1. Co [No. 194], (101̄0)[1̄21̄0] shear loading, all other σ_ij = 0: GGA-PBEsol stiffness of the softest long-wavelength acoustic wave (at 10.5% shear strain) 32.3 GPa
2. NZr [No. 225], Cu randomly substituted for Zr, 24% of Zr sites, equivalent to 12.0 per 100 total lattice sites: GGA-PBEsol (remark: the lattice partly rebuilt itself on relaxing; not fully relaxed) shortest distance from Cu to the nearest Cu 2.35 Å, shortest distance from Cu to the nearest Zr 2.65 Å, shortest distance from Cu to the nearest N 1.81 Å, shortest distance from Zr to the nearest Zr 3.06 Å, shortest distance from Zr to the nearest N 2.05 Å, shortest distance from N to the nearest N 2.85 Å